DFT results

BiSbTe₄ in C2/m by GGA-PBEsol -> lattice parameter along the a axis 6.951 Å, b-axis lattice constant 4.578 Å, c 11.85 Å, ρ_calc 7.408 g cm⁻³, ⟨d_NN⟩ 3.080 Å, lattice angle β of the conventional cell 90.56 deg
Li₂CdZnP₂ in R3m, under +2% of biaxial strain in the (0001) plane ({111} on the underlying cubic axes) by GGA-PBEsol -> lattice parameter along the a axis 4.227 Å, c 20.17 Å
LuLaTe₆ in Amm2 by PBE+D3(BJ) -> lattice parameter along the a axis 4.315 Å, b-axis lattice constant 4.312 Å, c 25.51 Å, ρ_calc 7.553 g cm⁻³, ⟨d_NN⟩ 3.104 Å, average layer-to-layer distance 12.75 Å
YCI, sheet by r²SCAN -> lattice parameter along the a axis 3.910 Å, b-axis lattice constant 7.291 Å, thickness between the outermost atoms 6.954 Å
hexagonal diamond silicon, Sb_Si, 1 in 36 by GGA-PBE -> lattice parameter along the a axis 3.880 Å, c 6.361 Å, average nearest-neighbor distance at the 4-coordinate dopant site 2.588 Å, volumetric strain based on volume per atom 1.488 %
Hf₂Ti₂CN₃ in R3m, Zr_Hf (next to 6 N), 25% Zr by GGA-PBEsol -> lattice parameter along the a axis 3.115 Å, c 30.31 Å, average nearest-neighbor distance at the 6-coordinate dopant site 2.245 Å, volumetric strain based on volume per atom 0.468 %
Ti₄NbRu₅ in P4/m, Ta_Ti, 1 in 12 by GGA-PBEsol -> lattice parameter along the a axis 6.866 Å, c 3.074 Å, average nearest-neighbor distance at the 8-coordinate dopant site 2.669 Å, volumetric strain based on volume per atom 0.635 %
GeSSe in P3m1, Sb substituting for Ge, 1 in 9 by r2SCAN+D3(BJ) -> lattice parameter along the a axis 3.528 Å, c 6.040 Å, average nearest-neighbor distance at the 6-coordinate dopant site 2.600 Å, volumetric strain based on volume per atom 2.501 %
Ba₂AlSb, (010) film, about 10 Å thick (on the ordered crystal's own axes) by GGA-PBE -> lattice parameter along the a axis 4.573 Å, b-axis lattice constant 12.64 Å, ⟨d_NN⟩ 3.162 Å, thickness between the outermost atoms 8.013 Å
HfTi₃O₈ in C222, N_O (site 1 of 3), 1 in 24 by GGA-PBEsol -> lattice parameter along the a axis 5.409 Å, b-axis lattice constant 9.835 Å, c 5.420 Å, average nearest-neighbor distance at the 3-coordinate dopant site 2.053 Å, volumetric strain based on volume per atom 0.300 %
rubidium tetrafluoromanganate(II) (Rb₂MnF₄) in Fmmm by GGA-PBEsol -> lattice parameter along the a axis 5.958 Å, b-axis lattice constant 5.958 Å, c 13.73 Å
In₂Al₂AsSb₃ in R3m, Pb_In (site 1 of 2), 1 in 8 by DFT-LDA -> lattice parameter along the a axis 4.379 Å, c 43.14 Å, average nearest-neighbor distance at the 4-coordinate dopant site 2.870 Å, volumetric strain based on volume per atom 1.107 %